First-principles data

| Compound | Space group | Method | Remark | Mixing energy relative to Ca$_{2}$H$_{3}$Br and Ca$_{2}$H$_{3}$Cl in the P$\bar{3}$m1 structure [meV/atom] |
|---|---|---|---|---|
| Ca4H6BrCl | C2/m | LDA | doubtful: it includes the strain energy of another functional's geometry | 3.065 |